Computed values

Compound & Symmetry & Case & Theory & Remark & Result \\
\hline
anatase TiO₂(001) hydroxylated to 4.7 terminal OH groups/nm² & - & C atom (bonded to 2 O and C) of intact adsorbed EtCOOH, areal coverage of 0.78 per square nanometer & r2SCAN on r2SCAN+rVV10 geometries & the real surface's full reconstruction is left out & Bader charge on C in the ground state 1.63 e \\
reaction Si₂H₆* → SiH₃SiH₂* + H* on Si-terminated NbSi₂(101̄2) precovered with 7.8 CH₃O per nm² & - & surface cell area 1.53 nm² & harmonic transition-state theory on rev-vdW-DF2 & this method missed its lab check on clean surfaces' barriers; the surface itself rearranges; an adsorbed state may be short-lived; it may split as it lands; the barrier may be far too high, as the top wasn't joined to the reactant; no saddle, as the path falls straight to the products & decadic logarithm of the forward rate coefficient in s⁻¹ at 200 °C -2.1; decadic logarithm of the forward rate coefficient in s⁻¹ at 300 °C -0.1; decadic logarithm of the forward rate coefficient in s⁻¹ at 400 °C 1.3 \\
Zr & No. 194 & substitutional cadmium dopant & r2SCAN & not checked against measurements & heat of solution of Cd from bulk cadmium -0.16 eV \\
substitutional gold on an titanium site in a-Ti₄₇N₃₃O₂₀ & - & averaged over sites & RPBE on r2SCAN geometries & not checked against measurements; a learned potential made the glass; some hops don't start from their lowest state; only 2 sites gave a value; sites were chosen for an easy hop of the host's atom & migration energy for exchange with a neighbouring Ti vacancy 1.03 eV \\
IrO2 & P42/mnm & interstitial I, under 1 bar each of HI and H2, if no compound forms & PBEsol on rescaled r2SCAN geometries & not checked against measurements; the small cell strains the interstitial, raising its energy & base-10 logarithm of the solid solubility of iodine at 100 °C in atoms per matrix atom -118.8; base-10 logarithm of the solid solubility of iodine at 400 °C in atoms per matrix atom -68.4; base-10 logarithm of the solid solubility of iodine at 800 °C in atoms per matrix atom -45.0 \\
amorphous indium gallium oxide with an atomic In:Ga ratio of 2:1 & - & In atom (bonded to 6 O; to 5 O without the defect; 3.66 Å from the defect) at an O vacancy (charge +2; the missing O was bonded to 3 In and 1 Ga; nearest metals In at 2.3 Å, Ga at 2.4 Å, In at 2.5 Å, In at 3.2 Å and Ga at 3.5 Å) & HSE06 on r2SCAN geometries & such values missed their lab check, which had only other elements; a learned potential made the glass & ¹¹⁵In quadrupolar coupling constant C_Q 180 MHz \\
3C-SiC & F-43m & Cl on C's site, net spin 0 μB at charge +3 and 1 μB at charge +2 & r2SCAN & - & configuration coordinate displacement ΔQ for the +3/+2 transition 0.30 amu^½ Å; largest atomic displacement between the +3 and +2 charge states 0.02 Å \\
Al(C₂H₅)* on Al-terminated D0₂₃ (tI16) ZrAl₃(110) & - & - & rev-vdW-DF2 & this method missed its lab check & E_f [reference phases: Al(s), CH₄(g), H₂(g)] 0.85 eV \\
amorphous InGaZnO4 with 6.9 OH per nm² & - & band of the Ga-O stretch of OH bonded to Ga and In (one mode per cell) at the reacting site after the step O-MoO2Cl* + H2O → O-MoO2(OH)* + HCl (earlier: MoO2Cl2 binds at O-H and loses Cl as HCl), 1.2 nm² cell & PBEsol & such values missed their lab check in r2SCAN+rVV10; one small patch, and a learned potential made the glass; the product may have lower forms & harmonic frequency ω 517 cm^-1 \\
the aqueous cleavage of the Ge-Ge bond of GeH(OH)2-GeH3 (a cluster model of germanium) by HF with H3O⁺ & - & 3 further explicit waters, etchant at 1 mol/L, its parts already together, an alternative to the lowest path found, associative path & r2SCAN-D4/SMD//B3LYP-D4 & this method missed its lab check; ωB97M-V's barriers for Ge and SiGe are far above those from measured etch rates & Gibbs free energy of activation ΔG‡ at 25 °C for the greatest climb from the reactants or any previously reached minimum 155.9 kJ mol⁻¹ \\
the reaction SiH2Cl2* → SiHCl2* + H* on Si-terminated C54-TiSi2(111) precovered with 3.7 N(CH3)2 per nm² & - & 1.36 nm² cell & RPBE//rev-vdW-DF2 & the layer rearranges into a higher form than its reference, and a lower one may exist; any barrier to entering the layer is left out & apparent activation energy relative to the gas-phase reactant 1.62 eV \\
F diffusion along the Σ13 (431)[1̄11] STGB in bcc Mo & - & - & r2SCAN & this method missed its lab check & F interstitial migration barrier along [1̄11] 0.70 eV; F interstitial migration barrier along [25̄7] 1.69 eV \\
the transition state of the gas-phase protolysis Pt(MeCp)(CH3)2(NH2) + NH3 → Pt(MeCp)(CH3)(NH2)2 + CH4 & - & singlet path & ωB97X-D3(BJ) & - & imaginary frequency magnitude 1422 cm^-1; length of the additional Pt-H bond between the two reactants 1.93 Å; Mayer bond index of the additional Pt–H bond joining the two reactants 0.12; Hirshfeld partial charge summed over the first reactant's atoms 0.07 e \\
adsorbed Ta monomer on the clean (0001) surface of beta-Si₃N₄ & - & - & rev-vdW-DF2 & the same calculation in r2SCAN+rVV10 missed its lab check on barriers; the surface is metastable, as it has a lower form & Ea for hopping along the fast-diffusion direction 3.216 eV \\
amorphous 5:1:6 indium-gallium-zinc oxide & - & Zn atom (neighbours O at 1.95, 2.07 and 2.17 Å; H at 1.65 Å; nearest metal Zn at 2.80 Å; 1.65 Å from the defect) at an O vacancy with one H 2.7 Å away (charge 0; as H on metal; the missing O was bonded to 1 In and 3 Zn; the metals nearest to the vacant site are Zn at 1.9 Å, Zn at 2.0 Å, In at 2.2 Å, Zn at 2.2 Å and Zn at 3.1 Å) & r2SCAN & a learned potential made the glass; it may ionize in a larger cell; this form is never the stable one in HSE06 & s-like net spin within the atom's PAW radius 0.023 electrons; p-orbital spin population in the atom's PAW sphere 0.034 electrons; d component of the site-projected spin magnetisation (PAW sphere) 0.006 electrons \\
aminated monoclinic HfO2(001), with 3.8 bridging NH2 and 3.8 bridging OH per nm², then modified (added HCl: 1.9 per nm²) & - & recoil ejection of Cl from the surface, Cl recoil perpendicular to and away from the surface, site 0.96 Å below the outermost atom, 2 Cl–Hf surface bonds, cell area 1.06 nm², 0 K & r2SCAN molecular dynamics & not checked against measurements; it probably comes clear as an ion, and the cost of making it neutral is counted & minimum recoil kinetic energy needed to escape the surface 6.97 eV; Eth(recoil)/E_removal(frozen atoms) 1.26 \\
substitutional F on the O site in amorphous In-Ga-O (In:Ga = 1:2) & - & at an O site originally bonded to Ga at 1.79 Å, Ga at 1.83 Å & HSE06 (relaxed in HSE06) & a learned potential made the glass; not checked against measurements; one site in one model; a lower form exists & Fermi level, counted upwards from the conduction band minimum, at which the ion takes two electrons and parts into a neutral O vacancy and a distant ion (charge +1) -0.19 eV \\
hydroxylated (1̄11) surface of monoclinic ZrO₂ with 4.5 bridging OH groups per nm² & - & O atom (bonded to C; accepting an H bond from O; one of 5 alike) of intact adsorbed dicobalt hexacarbonyl tert-butylacetylene, areal coverage of 0.75 per square nanometer & r2SCAN on r2SCAN+rVV10 geometries & at best metastable, as a reacted form is lower & Bader charge on O in the ground state -1.18 e; full span of initial-state O 1s XPS shifts within the set of like atoms (highest − lowest) 0.21 eV \\
reaction HfCpCl3* + Si* → HfCpCl2* + SiCl* on Si-terminated HfSi(210) (axes b < c < a) & - & - & harmonic transition-state theory on r2SCAN+rVV10//rev-vdW-DF2 & the same calculation in rev-vdW-DF2 missed its lab check on barriers; no saddle, and the path may rise further & log₁₀(k1/s⁻¹), forward step, per site with θ = 1 for each adsorbed reactant, T = 200 °C 2.7; log₁₀(k1/s⁻¹), forward step, per site with θ = 1 for each adsorbed reactant, T = 300 °C 4.5; log₁₀(k1/s⁻¹), forward step, per site with θ = 1 for each adsorbed reactant, T = 400 °C 5.8; log10(k_rev/s⁻¹) at 300 °C, per site at unit coverages 6.0 \\
reaction Ru(C2H5)Cp(CO)2* + O* → Ru(C2H5)Cp(CO)* + CO2* on Ru(10-15) precovered with 5.9 O per nm² & - & surface cell area 1.69 nm² & optB88-vdW//rev-vdW-DF2 & the same calculation in rev-vdW-DF2 missed its lab check on clean surfaces' barriers; the layer rearranges into a higher form than its reference, and a lower one may exist; the barrier may be far too high, as the path may not begin at the reactant's lowest pose; the search may have missed a lower arrangement of the layer; the barrier may be too low, as DFT didn't follow the whole path; DFT didn't follow the whole path & barrier height from the separately adsorbed reactants 1.32 eV \\
rhombohedral BaTiO₃ & No. 160 & chromium replacing barium & HSE06 & less sure for a partly filled d or f shell; a charge may not be stable; the host's gap is unsure; this method missed its lab check & (+3/+4) charge transition level above the VBM 0.17 eV \\
amorphous gallium zinc oxide with an atomic Ga:Zn ratio of 5:1 & - & O atom (bonded to 2 Ga and 1 Zn; 3.90 Å from the defect) at interstitial H (charge -1; as a hydroxyl; nearest metals Zn at 2.5 Å, Ga at 2.5 Å, Ga at 2.5 Å, Ga at 2.6 Å and Ga at 2.8 Å) & r2SCAN & not checked against measurements; a learned potential made the glass; metals trap two of the electrons; includes a lasting rearrangement of the glass; without the cell's charged background, about 0.2 eV higher per unit of positive charge; with the core hole its sign may differ & initial-state O 1s core-level binding energy shift relative to the O average in the defect-free film -0.12 eV; initial-state O 1s core-level shift (CLS) from the same atom's binding energy in the pristine structure -0.16 eV \\
AlN & - & vacant nitrogen site complexed with yttrium replacing aluminum, charge +2, spin 1/2, about Cs symmetry, nucleus: N with 4 Al at 1.82 to 1.91 Å, 1.82 Å from the atom with the most spin, mean of 2 alike & PBEsol on HSE06 geometries & the sign means little, as η is near 1 & ¹⁴N quadrupole coupling constant e²qQ/h -0.18 MHz \\
an O vacancy with added Cl near the interface of HfO2 on Si(001) & - & 0.3 Å into the amorphous HfO2 from interface 1, the upper (001) face of Si against HfO2 & TASK & one site in one model; shallow levels aren't counted; the defect moves or rebonds away from this site; includes a wider rearrangement of the stack & thermodynamically stable charge state across the entire band gap of Si 1 e \\